Q: What does DFT-r2SCAN give for an O atom (bonded to 4 Zn; 3.51 Å from the defect) at an O vacancy holding two H (charge 0; as two H on metals; the missing O was bonded to 4 Zn; nearest metals Zn at 1.7 Å, Zn at 1.8 Å, Zn at 2.8 Å, Zn at 2.9 Å and Zn at 3.7 Å) in amorphous gallium-zinc oxide (1:5 Ga:Zn) (remark: such values missed their lab check; a learned potential made the glass; the sign means little, as η is near 1)?
A: The quadrupole coupling C_Q of ¹⁷O is -1.97 MHz and the field-gradient asymmetry η is 0.95.

Task: estimate the LAK on r2SCAN geometries result for an O atom (bonded to 2 In and 2 Zn at 1.97 to 2.19 Å) in amorphous indium-zinc oxide (2:1 In:Zn) (defect-free, melt-quenched sample 2) (remark: such values missed their lab check; a learned potential made the glass).
Answer: quadrupole coupling C_Q of ¹⁷O 3.17 MHz

Task: estimate the HSE06 on r2SCAN geometries result for an O atom (bonded to 1 In, 1 Ga and 2 Zn; 3.94 Å from the defect) at interstitial H (charge -1; as H on metal; nearest metals In at 1.8 Å, In at 2.0 Å, Ga at 2.7 Å, Zn at 2.7 Å and Zn at 3.0 Å) in amorphous InGaZnO4 (a-InGaZnO4) (remark: such values missed their lab check; a learned potential made the glass; usually not the lowest form at this charge; includes a lasting rearrangement of the glass; the sign means little, as η is near 1).
Answer: quadrupole coupling C_Q of ¹⁷O -1.42 MHz

Task: estimate the HSE06 on r2SCAN geometries result for an O atom (neighbours In at 2.11 Å (which has 5 O), In at 2.14 Å (6 O), In at 2.18 Å (6 O), In at 2.31 Å (4 O); 2.59 Å from the defect) at an O vacancy (charge 0; the missing O was bonded to 4 In; nearest metals In at 1.9 Å, In at 2.0 Å, In at 2.6 Å, In at 2.6 Å and In at 3.6 Å) in non-crystalline In–Ga–Zn oxide with [In]:[Ga]:[Zn] = 3:1:1 (remark: such values missed their lab check; a learned potential made the glass).
Answer: quadrupole coupling C_Q of ¹⁷O -2.16 MHz and field-gradient asymmetry η 0.81

Q: What does HSE06 on r2SCAN geometries give for an O atom (bonded to 2 In and 1 Ga; 3.65 Å from the defect) at an O vacancy (charge 0; the missing O was bonded to 2 In and 1 Ga; nearest metals In at 1.8 Å, In at 2.3 Å, Ga at 3.0 Å, Ga at 3.1 Å and Ga at 3.3 Å) in amorphous indium-gallium oxide (1:1 In:Ga) (remark: such values missed their lab check; a learned potential made the glass)?
A: The quadrupole coupling C_Q of ¹⁷O is 6.08 MHz.

Q: What does DFT-r2SCAN give for an O atom (bonded to 2 In and 2 Zn; 3.30 Å from the defect) at an O vacancy holding one H (charge +1; as H on metal; the missing O was bonded to 2 In, 1 Ga and 1 Zn; nearest metals Ga at 2.0 Å, In at 2.3 Å, In at 2.5 Å, Zn at 2.5 Å and In at 3.4 Å) in amorphous In-Ga-Zn oxide (In:Ga:Zn = 5:1:3) (remark: such values missed their lab check; a learned potential made the glass)?
A: The quadrupole coupling C_Q of ¹⁷O is 3.80 MHz and the field-gradient asymmetry η is 0.48.

Q: What does HSE06 on r2SCAN geometries give for an O atom (bonded to 2 In and 1 Zn; to 2 In and 2 Zn without the defect; 2.21 Å from the defect) at an O vacancy holding two H (charge +2; as one H on metal and a hydroxyl; the missing O was bonded to 1 In, 1 Ga and 1 Zn; nearest metals Zn at 1.7 Å, Ga at 2.0 Å, In at 2.8 Å, Zn at 3.3 Å and Zn at 3.3 Å) in non-crystalline In–Ga–Zn oxide with [In]:[Ga]:[Zn] = 5:1:6 (remark: such values missed their lab check; a learned potential made the glass)?
A: The quadrupole coupling C_Q of ¹⁷O is 5.13 MHz.

Q: What does LAK on r2SCAN geometries give for an O atom (bonded to 3 Ga; 3.96 Å from the defect) at interstitial H (charge -1; as a hydroxyl; nearest metals Ga at 2.5 Å, In at 2.6 Å, Ga at 2.7 Å, Ga at 3.0 Å and Ga at 3.1 Å) in amorphous indium-gallium oxide (1:5 In:Ga) (remark: such values missed their lab check; a learned potential made the glass; metals trap two of the electrons, and in HSE06 such forms are almost never as stable as charge +1)?
A: The quadrupole coupling C_Q of ¹⁷O is 6.47 MHz.

Task: estimate the DFT-r2SCAN result for an O atom (bonded to 1 In and 2 Ga; 3.28 Å from the defect) at an O vacancy (charge +2; the missing O was bonded to 2 Ga and 1 Zn; nearest metals Zn at 1.6 Å, Ga at 2.4 Å, Ga at 2.7 Å, Zn at 3.5 Å and Ga at 3.5 Å) in non-crystalline In–Ga–Zn oxide with [In]:[Ga]:[Zn] = 2:3:1 (remark: such values missed their lab check; a learned potential made the glass).
Answer: quadrupole coupling C_Q of ¹⁷O 4.48 MHz and field-gradient asymmetry η 0.87

Q: What does HSE06 on r2SCAN geometries give for an O atom (bonded to 1 In and 2 Ga; 3.08 Å from the defect) at an O vacancy holding one H (charge +1; as H on metal; the missing O was bonded to 2 In and 1 Ga; nearest metals In at 2.1 Å, In at 2.1 Å, Ga at 2.8 Å, Zn at 3.7 Å and Ga at 3.9 Å) in non-crystalline In–Ga–Zn oxide with [In]:[Ga]:[Zn] = 2:1:1 (remark: such values missed their lab check; a learned potential made the glass; includes a lasting rearrangement of the glass)?
A: The quadrupole coupling C_Q of ¹⁷O is 5.48 MHz.

Q: What does LAK on r2SCAN geometries give for an O atom (bonded to 1 In and 2 Ga; 2.71 Å from the defect) at interstitial H (charge +1; as a hydroxyl; nearest metals Zn at 2.5 Å, Ga at 2.5 Å, In at 2.6 Å, In at 2.8 Å and In at 2.9 Å) in non-crystalline In–Ga–Zn oxide with [In]:[Ga]:[Zn] = 3:1:2 (remark: such values missed their lab check; a learned potential made the glass)?
A: The quadrupole coupling C_Q of ¹⁷O is 4.99 MHz.

Q: What does HSE06 on r2SCAN geometries give for an O atom (bonded to 2 In and 1 Ga; 1.80 Å from the defect) at interstitial H (charge +1; as a hydroxyl; nearest metals Zn at 2.5 Å, Zn at 2.6 Å, Ga at 2.7 Å, In at 2.7 Å and In at 2.9 Å) in non-crystalline In–Ga–Zn oxide with [In]:[Ga]:[Zn] = 2:2:1 (remark: such values missed their lab check; a learned potential made the glass)?
A: The quadrupole coupling C_Q of ¹⁷O is -4.09 MHz.

Task: estimate the DFT-r2SCAN result for an O atom (bonded to 2 In and 2 Zn; 3.17 Å from the defect) at an O vacancy holding two H (charge 0; as two H on metals; the missing O was bonded to 1 In, 1 Ga and 2 Zn; nearest metals In at 1.9 Å, Zn at 2.4 Å, Zn at 2.4 Å, Ga at 2.7 Å and Zn at 3.4 Å) in non-crystalline In–Ga–Zn oxide with [In]:[Ga]:[Zn] = 1:1:2 (remark: such values missed their lab check; a learned potential made the glass; includes a lasting rearrangement of the glass).
Answer: quadrupole coupling C_Q of ¹⁷O -2.93 MHz and field-gradient asymmetry η 0.60

Q: What does LAK on r2SCAN geometries give for an O atom (bonded to 4 Zn at 1.91 to 2.10 Å) in amorphous indium-zinc oxide (1:1 In:Zn) (defect-free, melt-quenched sample 2) (remark: such values missed their lab check; a learned potential made the glass; the sign means little, as η is near 1)?
A: The quadrupole coupling C_Q of ¹⁷O is 1.79 MHz.

Task: estimate the DFT-r2SCAN result for an O atom (bonded to 1 In and 2 Ga; to 1 In and 3 Ga without the defect; 3.60 Å from the defect) at interstitial H (charge +1; as a hydroxyl; nearest metals Zn at 2.4 Å, Ga at 2.4 Å, In at 2.7 Å, Zn at 3.1 Å and In at 3.1 Å) in non-crystalline In–Ga–Zn oxide with [In]:[Ga]:[Zn] = 1:3:2 (remark: such values missed their lab check; a learned potential made the glass).
Answer: quadrupole coupling C_Q of ¹⁷O 4.21 MHz and field-gradient asymmetry η 0.51

Task: estimate the HSE06 on r2SCAN geometries result for an O atom (bonded to 3 In; 3.03 Å from the defect) at an O vacancy holding one H (charge +1; as H on metal; the missing O was bonded to 1 In and 2 Ga; nearest metals Ga at 1.8 Å, Ga at 2.2 Å, In at 2.3 Å, In at 3.2 Å and Ga at 3.2 Å) in amorphous indium-gallium oxide (3:1 In:Ga) (remark: such values missed their lab check; a learned potential made the glass).
Answer: quadrupole coupling C_Q of ¹⁷O 6.12 MHz

Task: estimate the HSE06 on r2SCAN geometries result for an O atom (bonded to 3 In at 2.03 to 2.12 Å) in amorphous indium-gallium oxide (2:1 In:Ga) (defect-free, melt-quenched sample 1) (remark: such values missed their lab check; a learned potential made the glass).
Answer: quadrupole coupling C_Q of ¹⁷O 5.35 MHz

Task: estimate the HSE06 on r2SCAN geometries result for an O atom (bonded to 4 Zn; 3.59 Å from the defect) at an O vacancy holding one H (charge +1; as H on metal; the missing O was bonded to 1 In and 3 Zn; nearest metals Zn at 1.9 Å, Zn at 2.0 Å, In at 2.3 Å, Zn at 2.4 Å and Zn at 3.1 Å) in amorphous indium-zinc oxide (1:3 In:Zn) (remark: such values missed their lab check; a learned potential made the glass).
Answer: quadrupole coupling C_Q of ¹⁷O -1.35 MHz

Q: What does LAK on r2SCAN geometries give for an O atom (neighbours Zn at 1.95 Å (which has 5 O), In at 2.02 Å (5 O), In at 2.34 Å (6 O); 1.89 Å from the defect) at an O vacancy (charge +2; the missing O was bonded to 3 In and 1 Ga; nearest metals In at 2.1 Å, In at 2.5 Å, In at 2.5 Å, Ga at 2.8 Å and Ga at 3.7 Å) in non-crystalline In–Ga–Zn oxide with [In]:[Ga]:[Zn] = 3:2:1 (remark: such values missed their lab check; a learned potential made the glass)?
A: The quadrupole coupling C_Q of ¹⁷O is 5.08 MHz and the field-gradient asymmetry η is 0.23.

Q: What does DFT-r2SCAN give for an O atom (bonded to 3 In and 1 Zn at 2.00 to 2.39 Å) in non-crystalline In–Ga–Zn oxide with [In]:[Ga]:[Zn] = 2:1:2 (defect-free, melt-quenched sample 4) (remark: such values missed their lab check; a learned potential made the glass)?
A: The quadrupole coupling C_Q of ¹⁷O is 2.09 MHz and the field-gradient asymmetry η is 0.27.

Task: estimate the HSE06 on r2SCAN geometries result for an O atom (bonded to 2 In and 1 Zn; 1.60 Å from the defect) at interstitial H (charge +1; as a hydroxyl; nearest metals Zn at 2.2 Å, In at 2.6 Å, In at 2.7 Å, In at 2.8 Å and In at 2.9 Å) in non-crystalline In–Ga–Zn oxide with [In]:[Ga]:[Zn] = 10:1:1 (remark: such values missed their lab check; a learned potential made the glass).
Answer: quadrupole coupling C_Q of ¹⁷O 4.26 MHz

Q: What does DFT-r2SCAN give for an O atom (bonded to 2 Ga and 1 Zn; 2.81 Å from the defect) at an O vacancy holding one H (charge -1; as H on metal; the missing O was bonded to 2 Ga and 2 Zn; nearest metals Ga at 1.1 Å, Ga at 1.7 Å, Zn at 2.5 Å, Ga at 3.2 Å and Zn at 3.4 Å) in amorphous gallium-zinc oxide (2:1 Ga:Zn) (remark: such values missed their lab check; a learned potential made the glass; metals trap two of the electrons, and in HSE06 such forms are almost never as stable as charge +1; includes a lasting rearrangement of the glass)?
A: The quadrupole coupling C_Q of ¹⁷O is 5.17 MHz and the field-gradient asymmetry η is 0.31.

Task: estimate the HSE06 on r2SCAN geometries result for an O atom (bonded to 3 In; 3.08 Å from the defect) at an O vacancy holding one H (charge -1; as H on metal; the missing O was bonded to 3 In; nearest metals In at 1.4 Å, In at 1.9 Å, In at 2.3 Å, In at 3.1 Å and In at 3.8 Å) in amorphous In2O3 (a-In2O3) (remark: such values missed their lab check; a learned potential made the glass; metals trap two of the electrons, and in HSE06 such forms are almost never as stable as charge +1).
Answer: quadrupole coupling C_Q of ¹⁷O 4.06 MHz

Q: What does LAK on r2SCAN geometries give for an O atom (bonded to 3 Ga at 1.86 to 1.94 Å) in amorphous In-Ga-Zn oxide (In:Ga:Zn = 4:2:3) (defect-free, quenched sample 3) (remark: such values missed their lab check; a learned potential made the glass)?
A: The quadrupole coupling C_Q of ¹⁷O is 4.09 MHz.

Q: What does DFT-r2SCAN give for an O atom (bonded to 2 In and 1 Ga; 3.53 Å from the defect) at an O vacancy (charge 0; the missing O was bonded to 4 In; nearest metals In at 1.9 Å, In at 2.1 Å, In at 2.2 Å, Ga at 3.3 Å and In at 3.6 Å) in amorphous indium-gallium oxide (1:2 In:Ga) (remark: such values missed their lab check; a learned potential made the glass)?
A: The quadrupole coupling C_Q of ¹⁷O is 5.92 MHz and the field-gradient asymmetry η is 0.83.

Task: estimate the LAK on r2SCAN geometries result for an O atom (bonded to 1 Ga and 2 Zn at 1.85 to 1.94 Å) in amorphous Ga-Zn oxide (Ga:Zn = 1:1) (defect-free, quenched sample 2) (remark: such values missed their lab check; a learned potential made the glass).
Answer: quadrupole coupling C_Q of ¹⁷O 4.87 MHz